First-principles data

crystal; symmetry; system; functional; lattice constant a [Å]; lattice constant b [Å]; lattice constant c [Å]; density [g/cm³]; mean distance to the nearest neighbour [Å]; shortest distance from In to its first shell of neighbours [Å]
Sc4InN5; No. 12; +1.6% uniaxial strain along [001]; DFT-PBEsol; 10.56; 3.189; 7.925; 5.227; 2.219; 2.322